Relaxed structures from a DFT study of In on Cd's site at the Cd core of the 30° Shockley partial in CdTe (F-43m)

They can include metastable forms and reference structures, such as a clean host or a free molecule. Learned potentials proposed many of the starting structures, and made any amorphous part.

The defect in the dipole's cell (Cd287InTe288, charge +1), relaxed in r2SCAN:
576
Lattice="24.8616 -22.7179 1.0841 23.4425 22.7179 -1.3517 0 0 18.5481" pbc="T T T"
Cd 33.187 11.88 -0.672
Cd 30.517 8.068 -0.575
Cd 17.083 11.752 -0.554
Te 17.122 14.617 -0.552
Te 27.877 7.101 -0.454
Cd 22.476 8.005 -0.454
Te 22.475 10.847 -0.489
Te 30.529 10.88 -0.54
Cd 25.145 11.809 -0.492
Te 25.173 14.643 -0.463
Cd 19.814 15.551 -0.473
Cd 27.85 15.615 -0.505
Te 19.88 18.404 -0.391
Te 27.897 18.444 -0.42
Cd 22.577 19.372 -0.372
Te 30.875 -0.52 -0.139
Cd 17.448 0.373 -0.053
Cd 25.515 0.46 -0.146
Cd 33.488 0.466 -0.109
Te 20.358 -4.251 0.128
Cd 31.102 -3.375 0.108
Cd 23.015 -3.315 0.061
Te 36.623 -4.211 0.205
Te 17.768 -8.036 0.344
Cd 36.601 -7.105 0.323
Cd 15.046 -3.246 0.345
Cd 12.422 -7.072 0.613
Cd 39.338 -3.398 0.606
Te 9.741 -8.033 0.733
Te 12.401 -4.28 0.689
Cd 7.137 -3.28 0.849
Te 39.607 -0.515 0.905
Te 47.588 -0.501 0.856
Cd 44.946 0.467 0.919
Te 7.233 -0.45 0.964
Cd 4.599 0.5 1.088
Te 4.871 3.333 1.326
Cd 7.595 4.252 1.337
Cd 39.975 4.382 1.319
Te 7.654 7.106 1.442
Te 39.933 7.179 1.405
Cd 37.256 0.743 1.56
Te 13.119 3.177 1.617
Te 37.261 3.502 1.626
Cd 10.372 7.974 1.554
Cd 34.594 8.133 1.626
Te 34.523 10.93 1.644
Cd 13.068 11.779 1.641
Te 15.76 7.033 1.734
Cd 15.775 4.166 1.783
Te 31.902 7.106 1.794
Cd 18.435 7.974 1.82
Te 18.441 10.831 1.772
Te 26.499 10.873 1.83
Cd 21.119 11.776 1.828
Cd 29.165 11.84 1.774
Te 21.154 14.623 1.846
Te 29.183 14.661 1.807
Te 21.266 3.298 1.935
In 31.932 4.294 1.873
Te 23.85 7.08 1.874
Cd 26.501 8.048 1.861
Cd 23.836 15.583 1.859
Te 23.895 18.423 1.942
Cd 26.582 19.401 1.907
Cd 13.594 0.306 1.986
Te 29.318 3.29 1.958
Cd 23.919 4.246 1.967
Te 26.882 -0.477 2.191
Te 34.888 -0.512 2.204
Cd 29.54 0.412 2.178
Cd 21.506 0.47 2.174
Te 18.874 -0.489 2.26
Cd 24.403 -18.446 2.442
Te 24.388 -4.25 2.384
Te 32.497 -4.271 2.444
Cd 27.053 -3.323 2.375
Te 21.712 -19.423 2.514
Te 24.472 -15.609 2.528
Cd 27.162 -14.66 2.501
Te 27.177 -11.816 2.524
Cd 29.865 -10.892 2.541
Te 21.787 -8.025 2.542
Te 29.852 -8.038 2.496
Cd 24.458 -7.088 2.485
Cd 35.191 -3.405 2.495
Cd 19.007 -3.312 2.453
Cd 19.186 -14.613 2.621
Te 35.245 -11.872 2.622
Cd 21.828 -10.852 2.568
Cd 32.54 -7.143 2.552
Te 16.371 -4.29 2.628
Te 19.149 -11.798 2.665
Te 37.945 -8.058 2.656
Cd 16.422 -7.097 2.671
Cd 13.771 -10.852 2.847
Cd 40.644 -7.167 2.85
Te 13.752 -8.047 2.913
Te 40.7 -4.296 2.923
Cd 43.417 -3.374 3.014
Cd 11.125 -3.277 3.035
Cd 8.413 -7.072 3.059
Te 8.441 -4.258 3.148
Te 43.597 -0.523 3.228
Cd 40.994 0.512 3.232
Te 11.188 -0.475 3.327
Cd 8.579 0.535 3.264
Te 3.266 -0.476 3.399
Cd 0.62 0.48 3.451
Te 41.182 3.315 3.626
Te 8.948 3.343 3.663
Cd 38.614 8.131 3.74
Cd 11.718 4.174 3.865
Cd 35.905 4.44 3.947
Te 11.7 7.043 3.896
Te 35.914 7.225 3.948
Cd 14.396 7.949 4.049
Te 14.406 10.826 3.975
Cd 33.187 11.881 3.979
Te 17.212 3.279 4.145
Te 30.528 10.879 4.078
Cd 17.088 11.758 4.088
Te 17.124 14.621 4.088
Cd 27.851 15.617 4.133
Te 33.288 3.348 4.188
Cd 19.876 4.22 4.244
Te 19.813 7.067 4.152
Te 27.873 7.093 4.178
Cd 22.481 8.011 4.193
Cd 30.513 8.068 4.163
Te 22.476 10.851 4.15
Cd 25.146 11.811 4.154
Te 25.173 14.645 4.175
Cd 19.816 15.554 4.167
Te 19.88 18.405 4.249
Te 27.898 18.446 4.214
Te 25.313 3.292 4.288
Cd 27.941 4.279 4.321
Cd 22.577 19.371 4.268
Te 14.905 -0.506 4.496
Te 22.874 -0.483 4.502
Te 30.875 -0.513 4.522
Cd 25.517 0.461 4.507
Cd 33.482 0.481 4.488
Cd 17.523 0.469 4.582
Cd 28.41 -18.445 4.734
Te 28.422 -4.262 4.704
Cd 31.102 -3.37 4.75
Cd 23.023 -3.315 4.699
Te 25.709 -19.405 4.755
Cd 20.433 -18.434 4.841
Te 28.49 -15.6 4.817
Cd 31.192 -14.677 4.849
Cd 25.836 -10.874 4.842
Te 25.808 -8.033 4.806
Cd 28.486 -7.113 4.807
Te 20.371 -4.261 4.77
Te 36.624 -4.216 4.847
Te 20.472 -15.608 4.931
Cd 23.157 -14.648 4.851
Te 23.154 -11.815 4.883
Te 31.213 -11.822 4.862
Cd 33.915 -10.928 4.942
Te 33.917 -8.053 4.879
Cd 20.436 -7.084 4.865
Cd 15.029 -3.282 4.945
Cd 17.811 -10.854 4.992
Te 17.773 -8.042 4.984
Cd 36.6 -7.11 4.961
Te 15.125 -11.783 5.153
Cd 12.424 -7.083 5.25
Cd 39.338 -3.395 5.243
Te 12.396 -4.282 5.348
Te 9.739 -8.03 5.369
Cd 7.139 -3.284 5.478
Te 39.599 -0.511 5.541
Te 47.585 -0.502 5.495
Te 7.248 -0.453 5.588
Cd 44.943 0.467 5.559
Cd 4.612 0.502 5.723
Cd 12.495 0.301 5.827
Te 4.881 3.333 5.963
Cd 7.61 4.246 5.995
Cd 39.948 4.378 5.957
Te 39.932 7.177 6.045
Te 7.659 7.101 6.087
Cd 37.243 0.747 6.19
Te 13.035 3.166 6.183
Cd 10.381 7.954 6.237
Te 37.235 3.507 6.265
Cd 34.554 8.152 6.282
Te 34.54 10.951 6.285
Cd 13.064 11.784 6.281
Cd 15.743 4.071 6.441
Te 15.737 6.969 6.376
Te 31.913 7.129 6.439
Te 18.433 10.811 6.411
Cd 29.174 11.831 6.409
Te 29.182 14.654 6.441
Cd 31.898 4.323 6.547
Te 23.86 7.076 6.511
Cd 18.403 7.947 6.461
Cd 26.515 8.039 6.512
Te 26.506 10.867 6.465
Cd 21.11 11.764 6.468
Te 21.152 14.615 6.485
Cd 23.833 15.58 6.498
Cd 26.585 19.399 6.544
Te 21.279 3.298 6.574
Te 29.304 3.28 6.61
Cd 23.936 4.239 6.604
Te 23.896 18.42 6.58
Te 26.869 -0.499 6.834
Te 34.866 -0.494 6.826
Cd 29.51 0.448 6.833
Cd 21.517 0.468 6.809
Te 18.884 -0.48 6.891
Te 24.382 -4.259 7.025
Cd 27.048 -3.338 7.017
Cd 24.399 -18.445 7.079
Cd 27.16 -14.659 7.136
Te 29.851 -8.037 7.13
Cd 24.455 -7.095 7.124
Te 32.497 -4.27 7.081
Cd 35.184 -3.379 7.124
Cd 18.994 -3.307 7.073
Te 21.71 -19.423 7.152
Te 24.471 -15.609 7.163
Te 27.176 -11.815 7.159
Cd 21.827 -10.856 7.207
Cd 29.863 -10.89 7.175
Te 21.783 -8.03 7.184
Cd 32.54 -7.139 7.184
Cd 19.185 -14.616 7.26
Te 35.247 -11.885 7.272
Te 19.148 -11.802 7.304
Te 37.945 -8.056 7.296
Cd 16.427 -7.076 7.301
Te 16.359 -4.274 7.259
Cd 13.784 -10.837 7.487
Cd 40.643 -7.164 7.488
Te 13.761 -8.034 7.553
Te 40.698 -4.294 7.562
Cd 8.408 -7.074 7.7
Cd 43.414 -3.372 7.653
Cd 11.085 -3.218 7.664
Te 8.426 -4.263 7.786
Te 43.592 -0.522 7.866
Cd 8.645 0.428 7.902
Cd 40.988 0.513 7.87
Te 3.27 -0.477 8.03
Cd 0.624 0.479 8.086
Te 11.234 -0.488 8.155
Te 8.931 3.281 8.311
Te 41.174 3.317 8.259
Cd 38.604 8.128 8.377
Cd 11.704 4.03 8.524
Te 11.709 6.948 8.549
Cd 35.86 4.426 8.608
Te 35.913 7.216 8.579
Te 14.401 10.815 8.608
Cd 33.182 11.883 8.614
Cd 14.377 7.937 8.673
Te 30.523 10.891 8.725
Cd 17.084 11.752 8.722
Te 17.122 14.617 8.724
Te 17.203 3.228 8.789
Te 33.29 3.318 8.824
Te 19.812 7.055 8.783
Te 27.888 7.087 8.82
Cd 22.482 8 8.825
Cd 30.535 8.075 8.764
Te 22.479 10.843 8.785
Cd 25.151 11.805 8.787
Te 25.175 14.641 8.811
Cd 19.814 15.552 8.803
Cd 27.852 15.613 8.767
Te 25.303 3.293 8.936
Cd 19.851 4.204 8.87
Cd 27.944 4.26 8.926
Te 19.879 18.404 8.885
Te 27.898 18.443 8.853
Cd 22.576 19.372 8.904
Te 14.865 -0.555 8.962
Te 22.867 -0.484 9.145
Cd 25.511 0.463 9.142
Cd 33.486 0.508 9.144
Te 30.88 -0.518 9.151
Cd 17.448 0.374 9.22
Te 28.423 -4.27 9.343
Cd 23.013 -3.316 9.336
Te 25.708 -19.405 9.391
Cd 28.409 -18.446 9.366
Te 25.809 -8.037 9.444
Cd 28.487 -7.118 9.445
Te 20.357 -4.252 9.402
Cd 31.099 -3.365 9.387
Cd 20.426 -18.436 9.477
Te 28.485 -15.601 9.452
Cd 23.158 -14.651 9.488
Cd 31.183 -14.671 9.481
Te 23.156 -11.818 9.52
Te 31.211 -11.816 9.497
Cd 25.837 -10.878 9.48
Te 33.914 -8.041 9.514
Cd 20.432 -7.076 9.503
Te 36.619 -4.207 9.477
Te 20.473 -15.61 9.569
Cd 33.909 -10.911 9.572
Cd 17.811 -10.848 9.629
Te 17.769 -8.035 9.618
Cd 36.599 -7.1 9.597
Cd 15.046 -3.243 9.619
Te 15.128 -11.784 9.791
Cd 12.422 -7.07 9.888
Cd 39.333 -3.39 9.88
Te 9.742 -8.028 10.007
Te 12.402 -4.278 9.963
Cd 7.137 -3.28 10.122
Te 47.585 -0.501 10.131
Te 39.593 -0.508 10.179
Te 7.233 -0.449 10.237
Cd 44.943 0.467 10.194
Cd 4.599 0.5 10.362
Te 4.871 3.333 10.6
Cd 7.595 4.252 10.611
Cd 39.956 4.379 10.598
Te 7.654 7.106 10.716
Te 39.935 7.179 10.68
Cd 37.238 0.753 10.84
Cd 10.372 7.974 10.828
Te 13.121 3.178 10.891
Te 37.25 3.51 10.909
Cd 34.543 8.143 10.902
Te 34.538 10.946 10.918
Cd 13.067 11.783 10.916
Te 15.762 7.034 11.008
Te 18.444 10.831 11.046
Cd 29.171 11.843 11.048
Cd 15.778 4.166 11.057
Cd 31.934 4.297 11.141
Te 23.859 7.077 11.149
Te 31.909 7.115 11.062
Cd 18.438 7.972 11.094
Cd 26.519 8.035 11.135
Te 26.506 10.866 11.103
Cd 21.123 11.773 11.101
Te 21.156 14.622 11.12
Te 29.184 14.666 11.081
Cd 23.839 15.582 11.133
Te 21.265 3.298 11.209
Te 29.315 3.288 11.237
Cd 23.922 4.24 11.241
Te 23.896 18.422 11.215
Cd 26.584 19.399 11.181
Cd 13.597 0.307 11.261
Cd 21.505 0.47 11.448
Cd 29.515 0.46 11.449
Te 18.872 -0.488 11.534
Te 26.874 -0.497 11.465
Te 34.871 -0.503 11.472
Cd 27.047 -3.334 11.649
Cd 24.398 -18.447 11.716
Te 24.381 -4.26 11.658
Te 32.497 -4.273 11.717
Cd 19.008 -3.31 11.727
Te 21.707 -19.422 11.788
Te 24.471 -15.61 11.802
Cd 27.161 -14.661 11.775
Te 27.176 -11.817 11.798
Cd 21.828 -10.856 11.842
Cd 29.864 -10.893 11.815
Te 21.784 -8.029 11.816
Te 29.852 -8.041 11.77
Cd 24.455 -7.095 11.759
Cd 32.539 -7.141 11.826
Cd 35.185 -3.381 11.762
Cd 19.185 -14.614 11.895
Te 35.245 -11.871 11.896
Te 19.15 -11.8 11.939
Te 37.943 -8.054 11.931
Cd 16.426 -7.092 11.945
Te 16.372 -4.285 11.902
Cd 13.781 -10.842 12.121
Cd 40.642 -7.164 12.123
Te 13.758 -8.038 12.188
Te 40.697 -4.293 12.197
Cd 8.414 -7.069 12.333
Cd 43.413 -3.373 12.288
Cd 11.126 -3.275 12.309
Te 8.442 -4.255 12.422
Te 43.591 -0.522 12.502
Cd 8.579 0.535 12.537
Cd 40.987 0.514 12.502
Te 11.19 -0.473 12.601
Te 3.266 -0.478 12.673
Cd 0.621 0.479 12.725
Te 8.949 3.344 12.937
Te 41.177 3.316 12.903
Cd 38.603 8.127 13.009
Cd 11.719 4.175 13.138
Cd 35.861 4.424 13.237
Te 11.701 7.044 13.17
Te 35.912 7.215 13.205
Te 14.406 10.827 13.248
Cd 33.183 11.886 13.241
Cd 14.396 7.949 13.322
Te 17.214 3.28 13.421
Te 19.816 7.067 13.427
Cd 30.535 8.076 13.367
Te 22.481 10.849 13.424
Te 30.524 10.893 13.361
Cd 17.089 11.759 13.36
Cd 25.153 11.809 13.422
Te 17.124 14.622 13.36
Te 25.176 14.644 13.449
Cd 19.817 15.553 13.439
Cd 27.854 15.614 13.409
Te 33.29 3.319 13.475
Cd 19.879 4.22 13.519
Cd 27.943 4.261 13.533
Te 27.889 7.089 13.453
Cd 22.487 8.007 13.462
Te 19.88 18.405 13.52
Te 27.899 18.444 13.489
Cd 22.578 19.371 13.541
Te 25.303 3.294 13.571
Te 14.905 -0.504 13.772
Te 22.872 -0.485 13.776
Te 30.878 -0.517 13.777
Cd 25.514 0.465 13.767
Cd 33.483 0.509 13.775
Cd 17.524 0.47 13.856
Te 25.709 -19.405 14.028
Cd 28.409 -18.445 14.007
Te 20.37 -4.262 14.044
Te 28.422 -4.269 13.977
Cd 31.098 -3.363 14.017
Cd 23.022 -3.316 13.972
Cd 20.427 -18.435 14.115
Te 28.49 -15.6 14.091
Cd 31.192 -14.677 14.123
Cd 23.157 -14.65 14.125
Te 31.213 -11.821 14.137
Cd 25.835 -10.877 14.116
Te 25.807 -8.037 14.081
Cd 20.437 -7.085 14.139
Cd 28.485 -7.117 14.081
Te 36.617 -4.207 14.119
Te 20.472 -15.609 14.206
Te 23.154 -11.817 14.158
Cd 33.915 -10.928 14.216
Te 33.916 -8.052 14.152
Cd 36.597 -7.101 14.234
Cd 15.03 -3.28 14.22
Cd 17.812 -10.855 14.267
Te 17.774 -8.042 14.258
Te 15.129 -11.785 14.426
Cd 12.425 -7.079 14.523
Cd 39.332 -3.393 14.516
Te 9.741 -8.024 14.644
Te 12.398 -4.278 14.622
Cd 7.14 -3.284 14.752
Te 39.594 -0.509 14.815
Te 47.585 -0.502 14.768
Cd 44.943 0.466 14.829
Te 7.249 -0.452 14.862
Cd 4.612 0.501 14.996
Cd 12.494 0.301 15.101
Te 4.881 3.333 15.236
Cd 39.95 4.38 15.238
Cd 7.61 4.246 15.269
Te 39.932 7.178 15.315
Te 7.659 7.101 15.361
Cd 37.244 0.752 15.482
Te 13.034 3.167 15.457
Cd 10.381 7.954 15.511
Cd 34.554 8.154 15.519
Te 37.237 3.509 15.553
Te 15.737 6.969 15.649
Te 34.54 10.952 15.55
Cd 13.063 11.785 15.553
Cd 15.743 4.071 15.714
Cd 31.899 4.327 15.736
Te 31.912 7.132 15.687
Cd 18.403 7.947 15.733
Te 18.433 10.811 15.683
Te 26.507 10.869 15.741
Cd 21.111 11.765 15.738
Cd 29.176 11.831 15.687
Te 29.182 14.655 15.721
Te 23.861 7.078 15.787
Cd 26.516 8.042 15.758
Te 21.152 14.615 15.757
Cd 23.834 15.579 15.77
Cd 26.585 19.399 15.818
Te 21.279 3.298 15.854
Te 29.307 3.281 15.863
Cd 23.936 4.241 15.881
Te 23.897 18.42 15.852
Te 26.87 -0.498 16.099
Te 34.866 -0.491 16.117
Cd 29.512 0.448 16.071
Cd 21.518 0.468 16.081
Te 18.885 -0.48 16.166
Te 24.382 -4.259 16.298
Te 32.497 -4.269 16.35
Cd 18.994 -3.307 16.347
Cd 27.048 -3.337 16.285
Te 21.712 -19.423 16.423
Cd 24.401 -18.445 16.352
Te 24.471 -15.609 16.438
Cd 27.16 -14.659 16.41
Te 27.176 -11.815 16.435
Cd 29.864 -10.89 16.449
Te 29.852 -8.037 16.406
Cd 24.455 -7.095 16.397
Cd 35.184 -3.378 16.403
Cd 19.185 -14.616 16.533
Te 35.247 -11.884 16.546
Cd 21.827 -10.856 16.481
Te 21.784 -8.029 16.459
Cd 32.54 -7.138 16.457
Te 16.36 -4.274 16.533
Te 19.148 -11.801 16.58
Te 37.944 -8.054 16.567
Cd 16.428 -7.076 16.573
Cd 13.785 -10.837 16.754
Te 13.761 -8.034 16.826
Cd 40.643 -7.164 16.76
Te 40.699 -4.294 16.832
Cd 43.416 -3.374 16.924
Cd 11.085 -3.217 16.939
Cd 8.409 -7.074 16.973
Te 8.426 -4.262 17.062
Te 43.595 -0.523 17.138
Cd 40.991 0.51 17.136
Cd 8.646 0.428 17.177
Te 3.271 -0.478 17.304
Te 11.235 -0.488 17.43
Cd 0.624 0.479 17.359
Te 41.185 3.314 17.532
Te 8.93 3.281 17.585
Cd 38.611 8.129 17.645
Cd 11.703 4.031 17.798
Te 11.709 6.948 17.823
Te 35.908 7.22 17.834
Cd 35.881 4.437 17.887
Cd 14.377 7.937 17.945
Te 14.4 10.815 17.88
Te 17.201 3.228 18.064
Te 33.267 3.318 18.114
Cd 19.848 4.205 18.144
Cd 27.94 4.285 18.132
Te 19.809 7.056 18.057
Te 14.865 -0.557 18.237
Te 25.315 3.294 18.219
Te 22.871 -0.481 18.419
Cd 28.41 -18.446 18.64
Te 28.422 -4.266 18.616
Te 25.709 -19.405 18.664
Cd 20.436 -18.435 18.75
Te 28.486 -15.601 18.726
Te 25.809 -8.035 18.718
Cd 28.487 -7.116 18.719
Te 20.474 -15.609 18.843
Cd 31.184 -14.671 18.756
Cd 23.159 -14.65 18.763
Te 23.156 -11.817 18.795
Te 31.211 -11.816 18.772
Cd 25.837 -10.876 18.754
Cd 33.909 -10.911 18.846
Te 33.915 -8.04 18.788
Cd 20.431 -7.075 18.777
Cd 17.808 -10.849 18.904
Te 15.123 -11.785 19.064
